DFT results

rutile-type silica by r2SCAN (remark: doubtful: it includes the strain energy of another functional's geometry) → energy relative to the C2/c phase 123.1 meV per atom
WNbS2Se2 (P3m1), +1.6% biaxial strain in the (0001) plane by PBE+D3(BJ) → calculated bandgap energy 0.00 eV